r2SCAN on HSE06 geometries gives a nearest-neighbor N_O–P_Si pair in low quartz (SiO2) (charge -1, spin 1/2, about C1 symmetry, nucleus: O with 1 Si at 1.60 Å and 1 P at 1.71 Å, 1.71 Å from the atom with the most spin) (remark: this charge is never the stable one; in a test radical the isotropic part was over 25% off the all-electron value) an isotropic ¹⁷O hyperfine coupling a of -122 MHz and an axial ¹⁷O hyperfine coupling b (A∥ = a + 2b) of -29.1 MHz. DD-PBE0 on HSE06 geometries gives In on Hf's site next to a vacancy of O in monoclinic HfO2 [P21/c] (charge -2, spin 1/2, on the O site with 3 Hf at a mean 2.08 Å, about C1 symmetry, nucleus: O with 3 Hf at 2.04 to 2.14 Å, 3.78 Å from the atom with the most spin) an isotropic ¹⁷O hyperfine coupling a of -9.62 MHz, an axial ¹⁷O hyperfine coupling b (A∥ = a + 2b) of -1.15 MHz, a quadrupole coupling eQVzz/h of ¹⁷O of 1.20 MHz and a net spin on the atom (in its Voronoi cell) of 0.019 electrons. r2SCAN on HSE06 geometries gives the point defect Cu_Al in corundum (Al2O3) (charge +1, spin 1/2, about C1 symmetry, nucleus: O with 1 Cu at 1.86 Å and 3 Al at 1.90 to 2.05 Å, 1.86 Å from the atom with the most spin) (remark: in a test radical the isotropic part was over 25% off the all-electron value) an isotropic ¹⁷O hyperfine coupling a of -4.86 MHz and an axial ¹⁷O hyperfine coupling b (A∥ = a + 2b) of 3.91 MHz.